amorphous HfO2 with 6.7 OH/nm², reaction O-H* + HfCp(OMe)3 → O-Hf(C5H5)(OMe)2* + MeOH (HfCp(OMe)3 = (cyclopentadienyl)trimethoxohafnium) at a full inhibitor layer of aniline (bound by aniline + OH* → C6H6N* + H2O; 4.2 per nm²), less one molecule per cell,, 1.19 nm² cell / r²SCAN+rVV10 (remark: one patch of a glass that a learned potential made) / Bader atomic charge of the H atom taking part in the reaction, at the transition state: 0.62 e / Bader atomic charge of the Hf atom taking part in the reaction, at the transition state: 2.55 e
OH-terminated a-MoO3 (4.1 OH/nm²) as a model for molybdenum native oxide, reaction O-H* + Mo(PhEt)2 → O-Mo(PhEt)(PhEt·H)* (Mo(PhEt)2 = bis(ethylbenzene)molybdenum), 1.46 nm² cell / r²SCAN+rVV10 (remark: one patch of a glass that a learned potential made; other bonds change too) / Bader atomic charge of the H atom taking part in the reaction, at the transition state: 0.37 e / Bader atomic charge of the Mo atom taking part in the reaction, at the transition state: 1.61 e / Bader atomic charge of the C atom taking part in the reaction, at the transition state: -0.26 e
amorphous SiO2 with 4.1 OH/nm², reaction O-H* + GaCl3 → O-GaCl2* + HCl at a full inhibitor layer of (dimethylamino)trimethylsilane (bound by SiMe3(NMe2) + H* → SiC3H9* + C2H7N; 2.8 per nm²), less one molecule per cell,, 1.45 nm² cell / r²SCAN+rVV10 (remark: one patch of a glass that a learned potential made; the slab has a lower form) / Bader atomic charge of the H atom taking part in the reaction, at the transition state: 0.53 e / Bader atomic charge of the Ga atom taking part in the reaction, at the transition state: 1.78 e / Bader atomic charge of the Cl atom taking part in the reaction, at the transition state: -0.60 e